Computed values

- Mg3NBi [Pm-3m]: LDA volume 16.4 Å³/atom
- Ti2AgAl3 [Cmmm], -1.5% biaxial strain in the (010) plane: HSE volume 15.8 Å³/atom